r2SCAN run on tetragonal Ti5Mn4Co (space group P4/mmm, no. 123) (remark: doubtful) finished: calculated band-gap energy = 0.00 eV
PBEsol run on TaNb2VC2 (space group P3m1), (11-20) surface, 6.1 Å film finished: calculated band-gap energy = 0.00 eV
r2SCAN run on tetragonal ordered Sn0.875Si0.125 (space group P-4m2, no. 115) finished: calculated band-gap energy = 0.00 eV
r2SCAN+rVV10 run on trigonal HfTi2SiC4 (space group P3m1, no. 156) finished: calculated band-gap energy = 0.93 eV
r2SCAN run on tetragonal CoNbGe2 (space group P4/nmm, no. 129) finished: calculated band-gap energy = 0.00 eV
PBEsol+DMFT run on triclinic Pd2CoNiSb8 (space group P-1, no. 2) finished: calculated band-gap energy = 0.00 eV
HISS+SOC run on Rb2PtTe2 (space group Immm), (100) surface, 8.0 Å film finished: calculated band-gap energy = 0.00 eV
HISS run on CsLiI2 (space group P4/nmm), (100) surface, 11.0 Å film finished: calculated band-gap energy = 5.21 eV
PBEsol run on Ba2Ag2Sn, film with its surfaces parallel to the (010) planes, slab thickness of about 13 Å, indexed in the ordered cell, Ag atoms nearest the surface replaced with Au finished: calculated band-gap energy = 0.00 eV
HSE06 run on orthorhombic Ag5Sn(100) (space group Cmmm, no. 65), film thickness 8.4 Å finished: calculated band-gap energy = 0.00 eV
HSE06 run on orthorhombic ScTeSe(010) (space group Cmcm, no. 63), film thickness 14.5 Å finished: calculated band-gap energy = 0.00 eV
PBEsol run on Mg2SiO4 (space group Fddd), (010) surface, 4.7 Å film finished: calculated band-gap energy = 3.60 eV; vs experiment: bulk Mg2SiO4 (forsterite, Pnma): band gap = 8.8 eV (298 K, approximate value)
r2SCAN+rVV10 run on cubic ZrRhAs(110) (space group F-43m, no. 216), film thickness 8.5 Å finished: calculated band-gap energy = 0.21 eV
PBEsol run on thiospinel FeRh2S4 finished: calculated band-gap energy = 0.00 eV
HSE12s run on Ni8SnAs2 (space group P-1), (100) surface, 8.2 Å film finished: calculated band-gap energy = 0.00 eV
r2SCAN run on rhombohedral Ti3WRu4(11-20) (space group R-3m, no. 166), film thickness 4.3 Å finished: calculated band-gap energy = 0.00 eV